Simulation summary

SrZrO3 in Pnma, (100) surface, 8.8 Å film
functional: rigid-ion Morse (force field)
surface energy γ: 1.9 J m⁻²

MgCa(11-20) surface in R-3m, 11.1 Å thin film
functional: PET-OMat-S (machine-learned potential)
surface energy γ: 0.4 J m⁻²

ilmenite KSbO3(11-20) surface, 8.1 Å thin film
functional: PBE
remark: doubtful: it includes the strain energy of another functional's geometry
surface energy γ: 0.6 J m⁻²

C49 TiSi2(001) surface, 7.2 Å thin film
functional: PET-MAD-S 1.6 (machine-learned potential)
surface energy γ: 1.9 J m⁻²

TiNiGe2 in Pmn21, (100) surface, 3.9 Å film
functional: r2SCAN
surface energy γ: 1.1 J m⁻²

Sn4Cu3Au(10-10) surface in P-3m1, 3.6 Å thin film
functional: r2SCAN
surface energy γ: 0.6 J m⁻²

Ag(111) surface in Fm-3m, 14.4 Å thin film
functional: PET-MAD-S 1.6 (machine-learned potential)
surface energy γ: 0.9 J m⁻²
observed: Ag (Fm-3m): mean surface energy 1.14 J/m²

Au4Mn(110) surface in I4/m, 9.1 Å thin film
functional: PBEsol
surface energy γ: 1.4 J m⁻²